First-principles data

the gas-phase reaction cyclo[C(CH2CH3)(SiI3)CHCHCHCH] → cyclo[C(CH2CH3)(SiI2)CHCHCHCH] + I
functional: r2SCAN-D4//PBE0-D3(BJ)
remark: not checked against measurements
reaction enthalpy at 298 K: 268.4 kJ/mol

the gas-phase protolysis Ru(CH3)Cp(CO)2 + N2H4 → Ru(NH2NH)Cp(CO)2 + CH4
functional: ωB97M-V//ωB97X-D3(BJ)
remark: this method missed its lab check on transition metals' reaction enthalpies
reaction enthalpy at 298 K: 7.4 kJ/mol
Gibbs energy of reaction at 100 °C and 1 bar: 15.5 kJ/mol
Gibbs energy of reaction at 200 °C and 1 bar: 18.0 kJ/mol
Gibbs energy of reaction at 300 °C and 1 bar: 20.5 kJ/mol
Gibbs energy of reaction at 400 °C and 1 bar: 23.0 kJ/mol

gas-phase reaction MoHBr3 → MoBr2 + HBr
functional: CCSD(T)//PBE0-D3(BJ)
remark: not checked against measurements
reaction enthalpy at 298 K: 198.0 kJ/mol

protolytic elimination of HCl from NbCl$_5$ + HCOOH to form Nb(HCOO)Cl$_4$ in the gas phase
functional: PW6B95-D3(BJ)//ωB97X-D3(BJ)
remark: the same calculation in ωB97M-V missed its lab check on transition metals' reaction enthalpies
reaction enthalpy at 298 K: -11.1 kJ/mol

the gas-phase reaction Si(tBu)4 → SiH(tBu)3 + Me2C=CH2
functional: r2SCAN-D4//PBE0-D3(BJ)
remark: not checked against measurements
reaction enthalpy at 298 K: 46.2 kJ/mol

gas-phase reaction SiI3N(C(CH3)(NCH3))(CH3) → SiIN(C(CH3)(NCH3))(CH3) + I2
functional: PBE0-D3(BJ)
remark: not checked against measurements
reaction enthalpy at 298 K: 253.2 kJ/mol
reaction entropy at 298 K and 1 bar: 189 J/(mol K)

RhH(CO)$_4$ + SiH$_2$Cl$_2$ → RhCl(CO)$_4$ + SiH$_3$Cl (gas-phase ligand exchange)
functional: CCSD(T)//ωB97X-D3(BJ)
remark: not checked against measurements
reaction enthalpy at 298 K: 90.7 kJ/mol

gas-phase reaction Mo(C6H6)(CO)3 → Mo(C6H6)(CO)2 + CO
functional: r2SCAN+rVV10//PBE0-D3(BJ)
remark: the same calculation in ωB97M-V missed its lab check
reaction enthalpy at 298 K: 243.3 kJ/mol

the gas-phase reaction Si(OMe)4 → SiH(OMe)3 + HCHO
functional: ωB97M(2)//PBE0-D3(BJ)
remark: not checked against measurements
reaction enthalpy at 298 K: 203.6 kJ/mol

gas-phase reaction SiH3(NHtBu) → SiH3(NH2) + Me2C=CH2
functional: CCSD(T)//PBE0-D3(BJ)
remark: not checked against measurements
reaction enthalpy at 298 K: 62.0 kJ/mol

gas-phase reaction SiEtF3 → SiHF3 + C2H4
functional: r2SCAN-D4//PBE0-D3(BJ)
remark: not checked against measurements
reaction enthalpy at 298 K: 151.5 kJ/mol

the gas-phase protolysis SiCl4 + HI → SiCl3I + HCl
functional: PBE0-D3(BJ)//ωB97X-D3(BJ)
reaction enthalpy at 298 K: 15.7 kJ/mol